Q: What does PBEsol on r2SCAN+rVV10 geometries give for a vacuum-separated HfO₂ (101) slab containing 8 cation planes and constructed from the non-centrosymmetric orthorhombic structure (space group Pca2_1) (polar axis c, 1×2 cell, with 3 × (OH⁻ added on the positive face and H⁺ added on the negative face) per 73 Å² cell) (remark: not checked against measurements; sensitive to the arrangement of H)?
A: The vacuum level at the polarization's positive face minus that at its negative face is 0.77 eV.